DFT results

compound; system; functional; remark; result
hydroxylated wurtzite ZnO(0001) (5.6 bridging OH/nm²); "reaction Ru(tmm)(CO)3 → RuC7H6O3* (in which the surface's O-H bond parts; Ru(tmm)(CO)3 = tricarbonyl(trimethylenemethane)ruthenium) at a full inhibitor layer of (dimethylamino)trimethylsilane (bound by SiMe3(NMe2) + H* → SiC3H9* + C2H7N; 2.8 per nm²), less one molecule per cell,, A = 1.44 nm² per cell"; HSE06-D3(BJ)//r²SCAN+rVV10; "not checked against measurements; the polar slab has an unscreened field"; "E_TS − E(separated reactants) -0.16 eV; activation barrier from the adsorbed state 0.70 eV"
amorphous HfO2 film surface with an areal OH density of 6.7/nm²; "reaction O-H* + InMe3 → O-InMe2* + CH4 (InMe3 = trimethylindium) at a full inhibitor layer of aniline (bound by aniline + OH* → C6H6N* + H2O; 4.2 per nm²), less one molecule per cell,, A = 1.19 nm² per cell"; r²SCAN+rVV10; "not checked against measurements; one patch of a glass that a learned potential made"; "E_TS − E(separated reactants) -0.44 eV; activation barrier from the adsorbed state 0.37 eV; increase in TS energy caused by the inhibitor, relative to the uninhibited surface, each at its best site 0.38 eV; ΔE_rxn (separated reactants → adsorbed products) -2.15 eV; overall reaction energy, separated reactants to separated products -1.96 eV"
amorphous SiO2 film surface with an areal OH density of 4.1/nm²; "reaction O-H* + HfCl4 → O-HfCl3* + HCl at a full inhibitor layer of octylphosphonic acid (bound by OctPO3H2 + OH* → PC8H18O3* + H2O; 4.1 per nm²), less one molecule per cell,, A = 1.45 nm² per cell"; HSE06-D3(BJ)//r²SCAN+rVV10; "not checked against measurements; one patch of a glass that a learned potential made; the reference layer relaxed to a lower form; the slab has a lower form; the top may be a constrained point on the way into the layer"; "E_TS − E(separated reactants) -0.40 eV; increase in TS energy caused by the inhibitor, relative to the uninhibited surface, each at its best site 0.34 eV"
clean tungsten (110) surface; "reaction C4H11O3Si* + H2 → Si(nBu)(OH)3 + H* at a full inhibitor layer of butyltrihydroxysilane (bound by Si(nBu)(OH)3 → SiC4H11O3* + ½ H2; 5.4 per nm²), supercell area 1.48 nm², p_gas = 10 Pa"; transition-state theory on rev-vdW-DF2//r²SCAN+rVV10; "r2SCAN+rVV10 missed its lab check on layers' densities and losses; a higher saddle may lie on the way; may be too slow, as its settled product isn't used"; "log10(k_rev/s⁻¹) at 250 °C 9.9; base-10 logarithm of the reactive sticking coefficient, 250 °C -17.1"
bare Mo(110) versus amorphous SiO2 with 4.1 Si-CH3 per nm²; initial uptake of bis(ethylbenzene)molybdenum with no inhibitor, precursor pressure at the surface 10 Pa; transition-state theory on r²SCAN+rVV10 (no better than guessing on published processes); "this method missed its lab check on sticking probabilities; first steps on ideal surfaces, not a film's selectivity; one patch of a glass that a learned potential made; the slab may have a lower form; this approach missed its lab check on selectivity; uptake on Mo(110) may be too high; uptake on methylated SiO2 is rough"; "log10 of the uptake rate on Mo(110) over that on methylated SiO2 (150 °C) 26.2; log10 of the uptake rate on Mo(110) over that on methylated SiO2 (250 °C) 21.0; log10 of the uptake rate on Mo(110) over that on methylated SiO2 (350 °C) 17.5"
clean copper (111) surface; "reaction Ru(tmm)(CO)3 → Ru(tmm)(CO)2* + CO* (Ru(tmm)(CO)3 = tricarbonyl(trimethylenemethane)ruthenium) at a full inhibitor layer of trichloro(propyl)silane (bound by Si(nPr)Cl3 → SiC3H7Cl2* + Cl*; 2.0 per nm²), less one molecule per cell,, supercell area 1.48 nm², p_gas = 10 Pa"; transition-state theory on r²SCAN+rVV10; "not checked against measurements; a higher saddle may lie on the way; the inhibitors move aside, over an unknown barrier; the product can fall back, so it assumes a further step that takes 1 s; with estimated vibrations"; base-10 logarithm of the per-site net rate in s⁻¹ at 150 °C, assuming no competing reactions 2.8
clean (100)-oriented TiN surface; "MoCl5 adsorbed on a full inhibitor layer of acetone (bound by acetone → C3H5O* + ½ H2; 3.4 per nm²), A = 1.78 nm² per cell"; transition-state theory on r²SCAN+rVV10; "not checked against measurements; with estimated vibrations"; "activation energy for molecular desorption from the Arrhenius equation at 400 °C 2.87 eV; log10 of the pre-exponential for desorption of the adsorbed molecule without reaction, in s⁻¹, at 400 °C 19.3; 250 °C rate constant for desorption as the intact molecule, as log10(k/s⁻¹) -8.4; 400 °C rate constant for desorption as the intact molecule, as log10(k/s⁻¹) -2.2; 550 °C rate constant for desorption as the intact molecule, as log10(k/s⁻¹) 1.7"
bare Pt(111); "reaction C5H7O2* + H2O → Hacac + OH* at a full inhibitor layer of acetylacetone (enol) (bound by Hacac → C5H7O2* + ½ H2; 2.4 per nm²), 1.67 nm² cell, gas at 10 Pa"; transition-state theory on optB88-vdW//r²SCAN+rVV10; "r2SCAN+rVV10 missed its lab check on layers' densities and losses; a higher saddle may lie on the way; other bonds change too; the loss may only thin the layer"; "base-10 logarithm of the per-site net rate in s⁻¹ at 150 °C, assuming no competing reactions -10.5; base-10 logarithm of the per-site net rate in s⁻¹ at 250 °C, assuming no competing reactions -8.2; base-10 logarithm of the per-site net rate in s⁻¹ at 350 °C, assuming no competing reactions -6.7; base-10 logarithm of the per-site net rate in s⁻¹ at 450 °C, assuming no competing reactions -5.6"
amorphous Al2O3 with 7.2 OH per nm²; "MoCl5 adsorbed on a full inhibitor layer of FC6H4NH2 (bound by FC6H4NH2 + OH* → C6H5NF* + H2O; 3.6 per nm²), 1.11 nm² cell"; transition-state theory on rev-vdW-DF2//r²SCAN+rVV10; "not checked against measurements; one patch of a glass that a learned potential made; the adsorbed precursor is ionized, so this holds only at about one per cell; the slab has a lower form; with estimated vibrations"; "activation energy for molecular desorption from the Arrhenius equation at 400 °C 0.50 eV; 250 °C rate constant for desorption as the intact molecule, as log10(k/s⁻¹) 11.7; 400 °C rate constant for desorption as the intact molecule, as log10(k/s⁻¹) 12.8"
Ru(0001) at full monolayer H* coverage on fcc sites; reaction Hf(NEtMe)4 → Hf(NEtMe)3* + NEtMe* (Hf(NEtMe)4 = tetrakis(ethylmethylamido)hafnium), A = 1.01 nm² per cell; optB88-vdW//r²SCAN+rVV10; not checked against measurements; energy of the adsorbed products relative to the separated reactants, with surface annealing -0.80 eV
disordered RuO2 layer on Ru(0001), with 3.8 OH per nm² (a model of ruthenium's native oxide); isopropoxodimethylaluminium adsorbed, 1.57 nm² cell; r²SCAN+rVV10; "not checked against measurements; a lower, reacted state exists; one patch of a glass that a learned potential made; the adsorbed molecule has a nearly broken bond; the reference surface relaxed to a lower form"; E_ads of the molecule (negative = bound) -2.98 eV
amorphous Si2N2O slab bearing NH2 (1.7 nm⁻²), OH (3.4 nm⁻²) and NH (3.4 nm⁻²); tricarbonyl(2,3-dimethylbutadiene)ruthenium adsorbed, supercell area 1.18 nm², p_gas = 10 Pa; transition-state theory on optB88-vdW//r²SCAN+rVV10; "not checked against measurements; one patch of a glass that a learned potential made; the slab has a lower form"; log10 of the equilibrium fractional coverage of the molecular (non-dissociated) precursor state at 250 °C, ignoring its reactions -6.1